formula; space group; theory; mean on site force constant (Cu) [N/m]; mean on site force constant (Cr) [N/m]; mean on site force constant (S) [N/m]
Cu3CrS4; P-43m; r2SCAN; 88; 307; 160